{"compound": "monoclinic ZrO2", "space_group": "P21/c", "system": "Ru on Zr's site, charge -1, spin 1/2, about C1 symmetry, nucleus: O with 1 Ru at 2.00 Å and 2 Zr at 2.05 to 2.08 Å, 2.0 Å from the atom with the most spin", "method": "HSE06", "¹⁷O principal hyperfine coupling constant (smallest in magnitude) [MHz]": 3.22, "principal component of A(¹⁷O) with the second-largest magnitude [MHz]": 7.21, "¹⁷O HFC principal value A_ii (greatest in magnitude) [MHz]": -9.40, "core-polarisation term of the isotropic ¹⁷O HFCC [MHz]": 1.59}
{"compound": "α-Al₂O₃", "space_group": "#167", "system": "C atom occupying an Al lattice site paired with a Si atom occupying an Al lattice site, charge +1, spin 1/2, about C3 symmetry, nucleus: O with 1 C at 1.39 Å and 3 Al at 1.97 to 2.17 Å, 1.39 Å from the atom with the most spin, mean of 3 alike", "method": "HSE06", "¹⁷O principal hyperfine coupling constant (smallest in magnitude) [MHz]": -0.19, "principal component of A(¹⁷O) with the second-largest magnitude [MHz]": -3.07, "¹⁷O HFC principal value A_ii (greatest in magnitude) [MHz]": -42.5, "core-polarisation term of the isotropic ¹⁷O HFCC [MHz]": 8.12}
{"compound": "monoclinic HfO2", "space_group": "P21/c", "system": "Ir on Hf's site, charge -2, spin 1/2, about C1 symmetry, nucleus: O with 1 Ir at 1.93 Å and 2 Hf at 2.01 to 2.12 Å, 1.93 Å from the atom with the most spin", "method": "HSE06", "remark": "this charge is never the stable one", "¹⁷O principal hyperfine coupling constant (smallest in magnitude) [MHz]": 10.3, "principal component of A(¹⁷O) with the second-largest magnitude [MHz]": 12.8, "¹⁷O HFC principal value A_ii (greatest in magnitude) [MHz]": -33.8, "core-polarisation term of the isotropic ¹⁷O HFCC [MHz]": 11.0}
{"compound": "β-Ga2O3", "space_group": "C2/m", "system": "In on Ga's site next to Zn on Ga's site, charge 0, spin 1/2, on the Ga site with 4 O at a mean 1.84 Å and the Ga site with 6 O at a mean 2.00 Å, about Cs symmetry, nucleus: O with 3 Ga at 1.84 to 1.92 Å, 2.78 Å from the atom with the most spin, mean of 2 alike", "method": "HSE06", "¹⁷O principal hyperfine coupling constant (smallest in magnitude) [MHz]": 1.36, "principal component of A(¹⁷O) with the second-largest magnitude [MHz]": 1.42, "¹⁷O HFC principal value A_ii (greatest in magnitude) [MHz]": -10.4, "core-polarisation term of the isotropic ¹⁷O HFCC [MHz]": 2.97}